Task: estimate the r²SCAN result for Se$_{4}$Ta (No. 124).
Answer: C33 145.2 GPa, C44 29.19 GPa, ν (Hill average) 0.217, polycrystalline longitudinal sound velocity 3.887 km s⁻¹, speed of sound (shear waves, polycrystal) 2.338 km s⁻¹ and Debye temperature derived from elastic moduli 271.0 K

Q: What does GGA-PBE give for BrCsPSc (No. 160)?
A: The C33 is 63.20 GPa, the C44 is 13.80 GPa, the ν (Hill average) is 0.283, the polycrystalline longitudinal sound velocity is 3.639 km s⁻¹, the speed of sound (shear waves, polycrystal) is 2.003 km s⁻¹ and the Debye temperature derived from elastic moduli is 213.2 K.

Q: What does GGA-PBEsol give for OZn?
A: The C33 is 213.3 GPa, the C44 is 36.26 GPa, the ν (Hill average) is 0.372, the polycrystalline longitudinal sound velocity is 5.925 km s⁻¹, the speed of sound (shear waves, polycrystal) is 2.673 km s⁻¹ and the Debye temperature derived from elastic moduli is 393.6 K.
In experiments on it, the C33 is 210.9 GPa (single crystal), the C44 is 42.47 GPa (hexagonal, single crystal, 298 K), the Poisson's ratio is 0.34, the longitudinal speed of sound is 6.33 km/s, the transverse speed of sound is 2.86 km/s (298 K) and the Debye temperature is 416 K.

Q: What does GGA-PBEsol give for ordered AlP$_{0.5}$As$_{0.5}$ (No. 156)?
A: The C33 is 158.8 GPa, the C44 is 33.17 GPa, the ν (Hill average) is 0.280, the Vickers hardness (empirical model) is 6.177 GPa, the polycrystalline longitudinal sound velocity is 6.605 km s⁻¹ and the speed of sound (shear waves, polycrystal) is 3.653 km s⁻¹.

Q: What does GGA-PBE give for AgLi$_{3}$ (No. 139)?
A: The C33 is 28.77 GPa, the C44 is 21.96 GPa, the ν (Hill average) is 0.325, the polycrystalline longitudinal sound velocity is 3.558 km s⁻¹, the speed of sound (shear waves, polycrystal) is 1.814 km s⁻¹ and the Debye temperature derived from elastic moduli is 235.1 K.

Q: What does GGA-PBE give for wurtzite BeS (P63mc)?
A: The C33 is 212.8 GPa and the C44 is 54.66 GPa.

Q: What does r²SCAN give for GeMgN$_{2}$ (No. 156)?
A: The C33 is 290.5 GPa, the C44 is 60.30 GPa, the ν (Hill average) is 0.269, the polycrystalline longitudinal sound velocity is 7.568 km s⁻¹, the speed of sound (shear waves, polycrystal) is 4.256 km s⁻¹ and the Debye temperature derived from elastic moduli is 616.8 K.

Task: estimate the GGA-PBEsol result for wurtzite CdTe (P63mc).
Answer: C33 72.25 GPa, C44 11.84 GPa, ν (Hill average) 0.349, polycrystalline longitudinal sound velocity 3.215 km s⁻¹, speed of sound (shear waves, polycrystal) 1.549 km s⁻¹ and Debye temperature derived from elastic moduli 160.2 K
In the lab, CdTe (F-43m) shows a longitudinal speed of sound of 3.08 km/s. In the lab, CdTe (sphalerite, F-43m) shows a Debye temperature of 164 K (0 K). In the lab, CdTe (zincblende, F-43m) shows a Poisson's ratio of 0.41 and a transverse speed of sound of 1.7 km/s (300 K).

Task: estimate the GGA-PBE result for Cd$_{4}$S$_{5}$TeZn$_{2}$ (No. 156).
Answer: C33 94.12 GPa and C44 16.68 GPa

Q: What does GGA-PBE give for BaAg2Se2 (I4/mmm)?
A: The C33 is 77.91 GPa, the C44 is 12.49 GPa, the ν (Hill average) is 0.334, the polycrystalline longitudinal sound velocity is 3.270 km s⁻¹, the speed of sound (shear waves, polycrystal) is 1.633 km s⁻¹ and the Debye temperature derived from elastic moduli is 185.6 K.

Q: What does GGA-PBEsol give for CTlZr$_{2}$ MAX phase?
A: The C33 is 227.1 GPa, the C44 is 68.48 GPa, the ν (Hill average) is 0.235, the polycrystalline longitudinal sound velocity is 5.101 km s⁻¹, the speed of sound (shear waves, polycrystal) is 3.003 km s⁻¹ and the Debye temperature derived from elastic moduli is 377.6 K.

Task: estimate the GGA-PBEsol result for defect chalcopyrite CdIn$_{2}$Te$_{4}$ (No. 82).
Answer: C33 39.28 GPa, C44 20.27 GPa, ν (Hill average) 0.268, polycrystalline longitudinal sound velocity 2.775 km s⁻¹, speed of sound (shear waves, polycrystal) 1.563 km s⁻¹ and Debye temperature derived from elastic moduli 159.0 K

Task: estimate the GGA-PBE result for Sr2ZrTiO6 (P4/mmm).
Answer: C33 313.6 GPa and C44 85.79 GPa

Task: estimate the GGA-PBEsol result for BaI2 (P-62m).
Answer: C33 32.52 GPa and C44 13.90 GPa

Q: What does GGA-PBEsol give for MgO (P42/mnm) (on the lattice of ZnO)?
A: The C33 is 209.7 GPa and the C44 is 42.05 GPa.

Task: estimate the GGA-PBEsol result for ZnGePAs (P3m1).
Answer: C33 145.6 GPa and C44 26.45 GPa

Q: What does r2SCAN+D3(BJ) give for SSeSn (No. 164)?
A: The C33 is 29.15 GPa, the C44 is 9.34 GPa and the ν (Hill average) is 0.242.

Task: estimate the GGA-PBEsol result for Al$_{2}$GaN$_{3}$ (No. 156).
Answer: C33 371.5 GPa, C44 101.3 GPa, ν (Hill average) 0.257, Vickers hardness (empirical model) 17.26 GPa, polycrystalline longitudinal sound velocity 9.063 km s⁻¹ and speed of sound (shear waves, polycrystal) 5.182 km s⁻¹

Q: What does GGA-PBEsol give for Ga$_{2}$InN$_{3}$ (No. 164)?
A: The C33 is 445.6 GPa, the C44 is 114.5 GPa, the ν (Hill average) is 0.259, the polycrystalline longitudinal sound velocity is 6.856 km s⁻¹, the speed of sound (shear waves, polycrystal) is 3.911 km s⁻¹ and the Debye temperature derived from elastic moduli is 591.7 K.

Q: What does GGA-PBEsol give for ScGaAlN3 (P3m1)?
A: The C33 is 505.0 GPa, the C44 is 118.3 GPa and the harmonic average of the effective mass of holes over crystal directions is 0.682 m0.

Task: estimate the GGA-PBE result for S (P3121) (remark: doubtful: it relaxed to a cell whose proportions differ from the given one's by over 8%).
Answer: C33 106.1 GPa, C44 5.15 GPa, ν (Hill average) 0.252, polycrystalline longitudinal sound velocity 3.159 km s⁻¹, speed of sound (shear waves, polycrystal) 1.819 km s⁻¹ and Debye temperature derived from elastic moduli 197.4 K
In the lab, S (Fddd) shows a Debye temperature of 180 K (calorimetric, from specific heat between half and 1.5 times theta). In the lab, S (amorphous, glassy) shows a Poisson's ratio of 0.379 (273 K).

Q: What does r²SCAN give for LaPb$_{2}$Sn (No. 123)?
A: The C33 is 73.16 GPa, the C44 is 29.25 GPa, the ν (Hill average) is 0.312, the polycrystalline longitudinal sound velocity is 2.999 km s⁻¹, the speed of sound (shear waves, polycrystal) is 1.567 km s⁻¹ and the Debye temperature derived from elastic moduli is 169.1 K.

Q: What does r2SCAN+D4 give for BiSbSTe2 (R3m)?
A: The C33 is 35.06 GPa, the C44 is 19.77 GPa and the ν (Hill average) is 0.307.

Q: What does r2SCAN+rVV10 give for CdI$_{2}$ (No. 166)?
A: The C33 is 22.54 GPa and the C44 is 5.79 GPa.

Task: estimate the rev-vdW-DF2 result for ordered In$_{0.5}$Ga$_{0.5}$Se (No. 160).
Answer: C33 33.08 GPa, C44 10.02 GPa and ν (Hill average) 0.251

Task: estimate the GGA-PBEsol result for ordered InGa0.5Al0.5O3 (P-6m2, No. 187).
Answer: C33 298.1 GPa, C44 101.9 GPa, ν (Hill average) 0.310, polycrystalline longitudinal sound velocity 6.971 km s⁻¹, speed of sound (shear waves, polycrystal) 3.656 km s⁻¹ and Debye temperature derived from elastic moduli 543.2 K

Q: What does DFT-LDA give for BiO$_{6}$Sr$_{2}$Ti (No. 123)?
A: The C33 is 308.4 GPa and the C44 is 56.93 GPa.

Task: estimate the PBE+D3(BJ) result for Al$_{2}$NP (No. 115).
Answer: C33 162.0 GPa, C44 90.63 GPa, ν (Hill average) 0.277, Vickers hardness (empirical model) 9.692 GPa, polycrystalline longitudinal sound velocity 8.621 km s⁻¹ and speed of sound (shear waves, polycrystal) 4.790 km s⁻¹

Q: What does GGA-PBE give for ordered Ge$_{0.25}$Si$_{0.75}$ (No. 115)?
A: The C33 is 140.8 GPa and the C44 is 71.43 GPa.

Q: What does GGA-PBEsol give for rhombohedral KNbO3 (R3m) (at 2 GPa)?
A: The C33 is 258.1 GPa, the C44 is 39.41 GPa, the ν (Hill average) is 0.344, the polycrystalline longitudinal sound velocity is 6.817 km s⁻¹, the speed of sound (shear waves, polycrystal) is 3.328 km s⁻¹ and the Debye temperature derived from elastic moduli is 477.6 K.

Q: What does GGA-PBEsol give for PdSi$_{2}$ (No. 140)?
A: The C33 is 231.6 GPa, the C44 is 17.32 GPa, the ν (Hill average) is 0.388, the polycrystalline longitudinal sound velocity is 5.729 km s⁻¹, the speed of sound (shear waves, polycrystal) is 2.450 km s⁻¹ and the Debye temperature derived from elastic moduli is 336.8 K.

Q: What does GGA-PBE give for Ba$_{2}$HfO$_{6}$Zr (No. 123)?
A: The C33 is 300.8 GPa and the C44 is 89.44 GPa.